DFT results

CoCu2Al4(001) surface [C2/m, no. 12], 8.0 Å slab
functional: HSE06
theoretical Eg: 0.0 eV

KBrF4 [I4/mcm, no. 140], Na_K defect, 1 of 4 replaced
functional: HSE06
theoretical largest energy gap near the Fermi level: 5.213 eV
theoretical electronic gap between occupied and empty levels: 5.213 eV

Mo3N2 [R-3m, no. 166]
functional: SevenNet-0 (machine-learned potential)
E_form: -0.4 eV/atom

Mn4AlSnC2(11-20) surface [P-6m2, no. 187], 5.9 Å slab
functional: SevenNet-0 (machine-learned potential)
remark: not the ground state
γ_surf: 1.6 J/m^2

Ru2Rh2Co3(11-20) surface [R3m, no. 160], 3.9 Å slab
functional: r2SCAN
remark: doubtful
average DOS within approximately ±0.2 eV of the Fermi level: 1.098 states/eV per atom
spin polarization around the Fermi energy: -34.04 %
largest atomic spin magnetic moment: 2.230 Bohr magnetons

CaBi2S4 [R-3m, no. 166], 2D form, 1L nanosheet
functional: rVV10
E_form: -1.0 eV/atom

ilmenite-type MgGeO3 [R-3, no. 148]
functional: TM
directional harmonic mean hole mass ⟨1/mh*⟩⁻¹: 1.945 m_e

VNbO4(110) surface [C2/m, no. 12], 7.3 Å slab
functional: HSE06
theoretical Eg: 2.7 eV

WAlO4 [C2/m, no. 12], Pb_W defect, 1 of 8 replaced
functional: PBEsol
theoretical largest energy gap near the Fermi level: 1.007 eV
theoretical electronic gap between occupied and empty levels: 1.007 eV

HfZr5N5 [C2/m]
functional: r2SCAN+SOC
E_form: -1.8 eV/atom

Zr2Sn3S3Se7 [P1, no. 1], Va_Sn (q = 0) defect (site 1 of 3), supercell of 30 atoms
functional: r2SCAN+D3(BJ)
average outward displacement of the defect's nearest neighbors: 0.107 Å
largest displacement of a host atom: 0.748 Å

BaCa3Ir [R-3m], Sr substituting for Ba, 1 in 7
functional: PBEsol
average DOS within approximately ±0.4 eV of the Fermi level: 0.773 states/eV per atom

Y2SSe2(010) surface [Immm, no. 71], 11.2 Å slab
functional: LDA
remark: doubtful: it includes the strain energy of another functional's geometry
γ_surf: 0.5 J/m^2

SrTa2O6, (010)-oriented film, thickness ≈ 8 Å, indices referred to the ordered cell, V substituted for the outermost Ta
functional: PBEsol
ionisation energy: 6.5 eV

Hg2AsCl2 [C2/m], neutral Hg-on-Cl antisite (site 2 of 3), 40-atom cell, from the pure elements
functional: r2SCAN
defect formation enthalpy ΔHf: 2.1 eV

Zr2Co2Sn [P4/mbm, no. 127]
functional: HSEsol
theoretical Eg: 0.0 eV

Ir7Al [Immm, no. 71]
functional: BEEF-vdW
average DOS within approximately ±0.4 eV of the Fermi level: 0.832 states/eV per atom

Ti2CrIr [P4/mmm], Mn substituting for Cr, 12.5% Mn
functional: PBEsol
cell length a: 4.299 Å
c: 3.007 Å
average nearest-neighbor distance at the 8-coordinate dopant site: 2.610 Å
atomic volume change ΔΩ/Ω0: -0.162 %

BaPb7Si4O16 [Pm, no. 6]
functional: MACE-MPA-0 (machine-learned potential)
atomic volume: 16 Å³/atom

Ru2CoAg [P3m1, no. 156]
functional: MACE-MPA-0 (machine-learned potential)
elastic tensor component C44: 56.66 GPa
Poisson's ratio (Voigt–Reuss–Hill average): 0.296
longitudinal wave speed cL in a polycrystal: 5.307 km/s
polycrystalline shear wave velocity: 2.856 km/s
elastic-constant Debye temperature TD: 392.6 K

ZnN4H8Cl2 [C2/m, no. 12]
functional: HSE06
theoretical largest energy gap near the Fermi level: 6.239 eV
theoretical electronic gap between occupied and empty levels: 6.239 eV

CuInCr4S8 [F-43m], Cl substituting for S (next to 3 Cr and 1 In), 1 in 16
functional: r2SCAN
remark: doubtful: the moment doesn't fit the electron count, so bands are partly filled on this k-mesh
total magnetic moment per cell: 24.48 Bohr magnetons
largest atomic spin magnetic moment: 3.065 Bohr magnetons

Ga5AlN4P2 [R3, no. 146], B_Ga defect (next to 4 N), 1 of 10 replaced
functional: LDA
remark: doubtful: it includes the strain energy of another functional's geometry
ΔE_sub: 2.5 eV

Ti4Pt3NiGe4 [P-4m2, no. 115], B_Ge defect (4-fold site), doped with 25% boron
functional: HSE06
theoretical electronic gap between occupied and empty levels: 0.000 eV

Mg2Al2Se3Te2 [P-3m1, no. 164], 2D form, 1L nanosheet
functional: HISS
electron affinity χ: 2.7 eV

MoGe2(0001) surface [P6222, no. 180], 9.0 Å slab
functional: r2SCAN
work function: 4.3 eV

Ti3Ge(110) surface [Cmcm, no. 63], 10.0 Å slab
functional: HSE12s
work function: 3.6 eV

LaY4(10-11) surface [R-3m, no. 166], 9.2 Å slab
functional: PBEsol
average DOS within approximately ±0.2 eV of the Fermi level: 1.936 states/eV per atom

VPd2Au2(110) surface [I4/mmm, no. 139], 7.8 Å slab
functional: MS-B86bl
remark: doubtful: it includes the strain energy of another functional's geometry
γ_surf: 1.5 J/m^2

Ca3Ni2Ga3 [P21/m, no. 11], Sc_Ca defect (9-fold site), 1 of 12 replaced
functional: BEEF-vdW
remark: doubtful: it includes the strain energy of another functional's geometry
ΔE_sub: -0.1 eV

Ba2CaBiO6 [R-3, no. 148]
functional: HSE06
average DOS within approximately ±0.4 eV of the Fermi level: 0.718 states/eV per atom

Sr3BeN2O [P4/mmm]
functional: HISS
theoretical smallest valence-to-conduction band gap at the same k-point: 2.681 eV
directional harmonic mean hole mass ⟨1/mh*⟩⁻¹: 0.725 m_e